With RPBE, we obtain for a Si dangling bond (backed by two N and one O) near the interface of Si2N2O on Si(001) (3.4 Å into the amorphous Si2N2O from interface 2, total charge 0, reaction: Si-F + H2O → Si-OH + HF) (remark: one path at one site in one model; no saddle lies above both ends; not checked against measurements) a transition-state energy relative to the isolated neutral passivated site and gas-phase H2O of 2.62 eV.

With transition-state theory on RPBE//r2SCAN+rVV10, we obtain for the ligand transfer F* + AlCl(CH3)2 → Cl* + AlF(CH3)2, which hands Cl to a top Si atom (originally bonded to 3 O and 1 F) on a-SiO2 with 4.1 F/nm² (A = 1.45 nm² per surface cell) (remark: r2SCAN+rVV10 missed its lab check on barriers; a higher saddle may lie on the way; one patch of a glass that a learned potential made; the products lie above the transition state) a log10 of the rate per empty site in s⁻¹ for gas-phase reactant at 1 Torr crossing the barrier at 150 °C of -10.3, a log10 of the rate per empty site in s⁻¹ for gas-phase reactant at 1 Torr crossing the barrier at 250 °C of -8.4 and a log10 of the rate per empty site in s⁻¹ for gas-phase reactant at 1 Torr crossing the barrier at 350 °C of -7.0.

With r2SCAN meta-GGA, we obtain for an O atom (bonded to 3 In and 1 Zn; 3.17 Å from the defect) at interstitial H (charge -1; as a hydroxyl; nearest metals Zn at 2.2 Å, Ga at 2.2 Å, Ga at 2.6 Å, Zn at 2.8 Å and In at 3.1 Å) in InGaZnO4 in the amorphous phase (remark: not checked against measurements; a learned potential made the glass; metals trap two of the electrons, and in HSE06 such forms are almost never as stable as charge +1; includes a lasting rearrangement of the glass; without the cell's charged background, about 0.2 eV higher per unit of positive charge; with the core hole its sign may differ) an initial-state chemical shift of the O 1s binding energy from its mean in the defect-free film of 0.48 eV and an O 1s binding energy shift in the initial-state approximation, relative to the same atom without the defect of 0.21 eV.

Calculations on C on O's site next to interstitial H in HfO2 (space group Pca21) (charge -1, at a 4-fold site of O, C1 symmetry, local vibrational mode: the 2nd highest of 3, a bend or wag of H across its bond to C) with PBEsol at r2SCAN's lattice yield a harmonic vibrational wavenumber of 1006 cm⁻¹.